Simulation summary

According to r2SCAN, Ca2 Ga3 Ir4 Zn1 (P-4m2) has a nearest neighbours (Ir–Ga) of 2.45 Å, a nearest neighbours (Ir–Zn) of 2.49 Å and a nearest neighbours (Ca–Ga) of 3.20 Å.

At the r²SCAN+rVV10 shifted to the HSE06 gap level, Br4 Cu1 K2 (P4/mmm) shows a calculated onset above band gap of 0.06 eV, an onset of direct absorption at 10 per μm of 2.25 eV, a direct absorption at 589 nm of 0.00 per μm and an efficiency of an ideal solar cell 0.5 μm thick by direct absorption of 14.2 %.

According to r2SCAN, MnFeRuSi (F-43m) has a mean Bader charge (Mn) of 0.68 e, a mean Bader charge (Fe) of -0.02 e, a mean Bader charge (Ru) of -0.90 e and a mean Bader charge (Si) of 0.25 e.

At the r2SCAN level, TiAgAl (Imma) shows a unscreened plasma energy of free electrons of 3.81 eV, a least unscreened plasma energy over polarisations of 3.65 eV, a lowest plasmon of 13.56 eV, a plasmonic quality −ε1/ε2 at 633 nm of 0.24, a sunlight absorbed by an opaque piece of 43 % and a daylight through a 10 nm film of 31 %.

At the r2SCAN level, Sr2YNbO6 (P21/c) shows a bulk over shear modulus of 1.90, a longitudinal sound speed of 6.85 km/s, a transverse sound speed of 3.81 km/s, a mean sound speed of 4.24 km/s, a Debye temperature of 523 K and a minimum lattice thermal conductivity of 1.4 W/(m K).

At the r2SCAN level, Ba1 Mg1 O2 (P3_121) shows a bulk over shear modulus of 2.03, a longitudinal sound speed of 5.50 km/s, a transverse sound speed of 3.00 km/s, a mean sound speed of 3.35 km/s, a Debye temperature of 388 K and a minimum lattice thermal conductivity of 0.97 W/(m K).

According to r²SCAN shifted to the HSE06 gap, Mg1 O9 Os2 Sr3 (P-3m1) has a refractive index at 589 nm (across c) of 2.75 and a refractive index at 589 nm (along c) of 2.85.

At the r²SCAN+rVV10 level, Pa2 Pb3 Se8 (C2/m) shows a nearest neighbours (Pa–Se) of 2.68 Å and a nearest neighbours (Pb–Se) of 2.96 Å.

At the r²SCAN+rVV10 level, C18H12Cl2MnN6 (P-1) shows an electrons per atom (filled shells, Mn 3d) of 5.2, a band centre from the valence band top (filled shells, Mn 3d) of -1.99 eV, an electrons per atom (filled shells, C 2p) of 2.5, a band centre from the valence band top (filled shells, C 2p) of -5.94 eV, an electrons per atom (filled shells, N 2p) of 3.4 and a band centre from the valence band top (filled shells, N 2p) of -4.94 eV.

According to r²SCAN+U, Cr4 Cu1 O12 (C2) has a net moment of 0.06 μB/atom.

At the r²SCAN+U level, HgIn2NpI6 (R3) shows a net moment of 0.00 μB/atom.

At the r²SCAN+U level, O5 Pu1 Sr1 Zn1 (C2/c) shows an energy of formation of -2.59 eV/atom.

According to r2SCAN, Al1 Cu1 F6 Na1 (P-31c) has an electron mass (in the ab plane) of 23 m_e.

At the r2SCAN level, CaCoAs (P4/nmm) shows a mean Bader basin volume (Ca) of 14.3 Å³, a mean Bader basin volume (Co) of 13.5 Å³ and a mean Bader basin volume (As) of 29.1 Å³.

According to r²SCAN+U, F6 Ni1 Pt1 (P-31c) has an electron density of states mass of 9.0 m_e, an effective density of conduction states at 300 K of 6.8e+20 per cm³, a distance to the next conduction band of its spin of 0.00 eV, a distance to the conduction bottom of the other spin of 0.04 eV, a hole mass of 6.5 m_e and a hole density of states mass of 6.6 m_e.

According to r2SCAN, Am1 Ba3 O9 Ru2 (P6_3/mmc) has a nearest neighbours (Ru–O) of 1.94 Å, a nearest neighbours (Am–O) of 2.23 Å and a nearest neighbours (Ba–O) of 2.83 Å.